{"formula": "AlTa2C", "sg": "P63/mmc", "case": "Zn diffusion via vacancies, on the Al sublattice, in a pair with one Al vacancy", "xc": "DFT (r2SCAN)", "magnetic moment of Zn (at the transition state) [μB]": 0, "relaxation volume (at the transition state) [Å³]": 0.9, "shortest Zn-Ta distance (at the transition state) [Å]": 2.82, "shortest Zn-Al distance (at the transition state) [Å]": 3.00}